Computed values

With PET-OMat-S (machine-learned potential), we obtain for intermetallic WNiIrRh (space group I-4m2, tetragonal) a lowest optical phonon at the zone centre (negative if imaginary) of 128.3 cm⁻¹.
Calculations on FeC2N2S2 (space group C2/m) with rVV10 (remark: not the ground state) yield a lowest optical phonon at the zone centre (negative if imaginary) of 116.0 cm⁻¹.
With SevenNet-0 (machine-learned potential), we obtain for intermetallic ZrIrCu (space group Cmcm, orthorhombic) (pressurized to 20 GPa) a lowest optical phonon at the zone centre (negative if imaginary) of 69.70 cm⁻¹.
Calculations on Ca2PbBr6 (space group C2/m) with r2SCAN+D3(BJ) yield a lowest optical phonon at the zone centre (negative if imaginary) of 14.78 cm⁻¹.
With PET-OMat-S (machine-learned potential), we obtain for Hg$_2$Zn$_4$S$_5$Se (space group R3m, rhombohedral) (+2% biaxial strain parallel to (0001), zero out-of-plane strain) a lowest optical phonon at the zone centre (negative if imaginary) of 23.50 cm⁻¹.
Calculations on intermetallic TiRuCoGa (space group F-43m, cubic) (pressurized to 8 GPa) with BEEF-vdW yield a lowest optical phonon at the zone centre (negative if imaginary) of 235.2 cm⁻¹.
Calculations on lanthanum titanium niobium germanide (La$_2$TiNbGe$_2$) (space group P-4m2, tetragonal) with MACE-MPA-0 (machine-learned potential) yield a lowest optical phonon at the zone centre (negative if imaginary) of 64.67 cm⁻¹.
With PBEsol, we obtain for silver calcium lead bromide (Ag$_2$CaPbBr$_6$) (space group R3, rhombohedral) a lowest optical phonon at the zone centre (negative if imaginary) of 31.25 cm⁻¹, a mean electronic relative permittivity of 4.824 and a long-wavelength refractive index (mean over directions) of 2.196.